DFT results

When Ag1 Al1 Co2 [P3m1] is calculated with r²SCAN, the E_form is 0.10 eV atom⁻¹.
We ran HSE06 on As1 Mo3 [Pm-3n] and found that its calculated band gap is 0.00 eV.
When Pt2 Sc1 Zn1 [I4/mmm] (-2.25% [100] uniaxial strain, lateral dimensions fixed) is calculated with optB86b-vdW, the electronic DOS in a window of about ±0.2 eV centered on the Fermi energy is 0.293 states/eV per atom and the average band velocity magnitude at EF is 7.334 10⁵ m/s.
When As1 Cs1 Rb2 [Fm-3m] is calculated with HSE06, the min. optical phonon freq. at Γ (imag. as negative) is 47.57 cm-1.
We ran HISS on B1 In4 N1 P4 [Cm] and found that its calculated band gap is 0.93 eV.
We ran MACE-MPA-0 (machine-learned potential) on Al1 Au1 Ba2 O4 [P4/mmm] and found that its incompressibility is 93 GPa.
When AgSbS [C2/m] (at 4.5 GPa) is calculated with r²SCAN, the lattice constant a is 7.097 angstrom, the b is 4.354 angstrom, the lattice parameter c is 8.540 angstrom, the density is 6.588 g/cc, the mean nearest-neighbour (NN) spacing is 2.489 angstrom and the shortest Sb nearest-neighbour distance is 2.489 angstrom.
When Pd6Au2Zn3Cd [I4mm] is calculated with rev-vdW-DF2, the calculated band gap is 0.00 eV.
We ran HISS on Ge1 Ir3 Sr2 [R-3m] and found that its electronic DOS in a window of about ±0.2 eV centered on the Fermi energy is 0.414 states/eV per atom.
We ran HSE06 on Ag1 Hf1 Zr2 [P4/mmm] and found that its min. optical phonon freq. at Γ (imag. as negative) is 87.38 cm-1.
We ran r²SCAN on silver(II) oxide [P42/mmc] and found that its ρ0λ within the basal plane is 22.13 10⁻¹⁶ Ω m² and its c-axis resistivity scaling figure of merit (ρ0λ) is 12.57 10⁻¹⁶ Ω m².
We ran PET-MAD-S 1.6 (machine-learned potential) on Al1 Ca3 Li2 [P4/mmm] and found that its incompressibility is 22 GPa.